C4MnNS5 (C2/c), at 2 GPa by HSE06 => calculated lowest direct band-gap energy E$_{dir}$ 1.812 eV, directionally averaged hole effective mass (harmonic mean) 1.152 m₀
potassium manganese chloride (Pm$\bar{3}$m), under biaxial strain of -3% in the (111) plane by GW (G0W0@HSE06) => calculated energy gap 6.7 eV
C$_{16}$H$_{10}$ZnN$_{4}$O$_{2}$ (P$\bar{1}$), pressurized to 6 GPa by rVV10 => directionally averaged hole effective mass (harmonic mean) 1.606 m₀
Ga$_{5}$N$_{2}$PSb$_{2}$ (R3m) by r2SCAN => cell length a 3.777 Å, unit-cell parameter c 47.65 Å, calculated density 5.511 g/cm3, mean nearest-neighbour (NN) spacing 2.199 Å, min. P–1NN distance 2.330 Å, maximum distance from P to its first-shell neighbors 2.332 Å